Simulation summary

cubic Cu5Zr (F-43m), neutral Zr vacancy, 24-site supercell, μ_Zr at the Zr-rich limit by DFT-PBEsol => defect formation enthalpy ΔH_f 3.27 eV
trigonal ordered ZnS0.5Se0.5 (P3m1), neutral Zn vacancy (next to 1 S and 3 Se), biaxially strained by -3% in the (0001) plane, supercell of 36 atoms, pure-element chemical potentials by DFT-PBE => defect formation enthalpy ΔH_f 2.64 eV
RuO2 (P42/mnm), neutral O interstitial, 24-atom cell, Ru-rich by PET-OMat-S (machine-learned potential) => defect formation enthalpy ΔH_f 4.56 eV
trigonal Ga2NP (P3m1), neutral N-on-P antisite (site 2 of 3), 36-atom cell, chemical potentials of the pure elements by PBE+D3 (remark: doubtful: it includes the strain energy of another functional's geometry) => defect formation enthalpy ΔH_f -1.05 eV
Mg2CdZn3O6 (Cm), neutral Cd-on-Mg antisite (site 1 of 2), 24-atom cell, from the pure elements by DFT-r2SCAN (remark: doubtful: it includes the strain energy of another functional's geometry) => defect formation enthalpy ΔH_f 3.52 eV
monoclinic ordered Mg0.6Zn0.4O (C2/m), neutral O vacancy (next to 5 Mg and 1 Zn), 30-atom cell, chemical potentials of the pure elements by DFT (LDA) => defect formation enthalpy ΔH_f 6.65 eV
elpasolite (AlF6K2Na), neutral F vacancy, 40-atom cell, chemical potentials of the pure elements by DFT-r2SCAN => defect formation enthalpy ΔH_f 7.17 eV
wurtzite GaN (P63mc), neutral H interstitial, 36-atom cell, N-rich by MACE-MPA-0 (machine-learned potential) => defect formation enthalpy ΔH_f 1.38 eV
rhombohedral CHf2N3Ti2 (R-3m), neutral Ti-on-Hf antisite, 32-atom cell, chemical potentials of the pure elements by MACE-MPA-0 (machine-learned potential) => defect formation enthalpy ΔH_f 0.09 eV
monoclinic GaInO8Sc2Zn2 (Cm), neutral Sc vacancy (site 1 of 2), 28-atom cell, chemical potentials of the pure elements by DFT-r2SCAN (remark: doubtful: it includes the strain energy of another functional's geometry) => defect formation enthalpy ΔH_f 12.61 eV
NaCl-type BaSe, neutral H interstitial defect, 32-site supercell, μ_Se at the Se-rich limit by DFT-PBE (remark: doubtful: it includes the strain energy of another functional's geometry) => defect formation enthalpy ΔH_f 1.74 eV
δ-WN (P-6m2), neutral N vacancy, 36-atom cell, W-rich by r²SCAN+SOC (remark: doubtful: it includes the strain energy of another functional's geometry) => defect formation enthalpy ΔH_f -0.48 eV